Simulation summary

HfCr2B2 (I4/mmm); DFT-r2SCAN; total magnetic moment per atom 0.0 μ_B/atom
spinel ZnAl2S4; DFT-HSE06; theoretical band gap 3.5 eV [lab value: band gap 3.42 eV (spinel)]
CuZnBS3 (Cc); DFT-r2SCAN; average volume per atom 16 Å³/atom
CuCo6O7 (C2/m); r2SCAN+U; total magnetic moment per atom 0.0 μ_B/atom
YbAl2Ge2 (P-3m1); DFT-r2SCAN; shear modulus μ 44.5 GPa; modulus of elasticity 110 GPa
Ba2CuPdO4 (P21/m); r2SCAN+rVV10; average volume per atom 17 Å³/atom
R8 Si; DFT-PBE; density ρ 2.56 g/cm3; decomposition energy (negative if stable) 160 meV atom⁻¹; cohesive energy per atom 4.40 eV/atom; DOS(EF) 0.05 per eV per atom [lab value: Si (Fd-3m): cohesive energy 446 kJ/mol (enthalpy of atomisation at 298 K); Si (cubic, Fd-3m): density 2.33 g/cm³ (298 K)]
ThCl2F2 (P21/m); r2SCAN+rVV10; average volume per atom 20 Å³/atom
CaCdO2 (P4/mmm); DFT-r2SCAN; average volume per atom 13 Å³/atom
B2C (P4/mbm); DFT-HSE06; theoretical band gap 2.9 eV
BaFe2OSe2 (Pmmn); a test of r2SCAN's magnetic order (no splitting calculated); mean AM spin splitting at the HSE06 level 0.000 eV
PCl9 (P-421m); r2SCAN+D4; heat of formation -0.6 eV/atom